DFT results

DFT (r2SCAN) gives Ga3Zn3Hf (space group R-3m) (on the lattice of VZn3Ga3) a ρab (phonon-limited, 300 K) of 13.25 μΩ·cm, a ρc (phonon-limited, 300 K) of 19.35 μΩ·cm, an EPC constant λ of 0.334 and a conduction-electron mean free path at room temperature of 12.55 nm.

HLE16 predicts that cubic perovskite TiBaO3 has an average ε∞ of 6.773, a long-wavelength index of refraction (isotropic average) of 2.602 and a signed birefringence (nε − nω) of 0.000. Experimentally, it has a refractive index of 2.4 (cubic perovskite, single crystal, paraelectric phase). Experimentally, TiBaO3 (P4mm) has an electronic permittivity of 5.8 (square of refractive index). Experimentally, TiBaO3 (tetragonal, P4mm) has a size of the birefringence of 0.073 (single crystal, 293 K, average of four crystals, optically negative).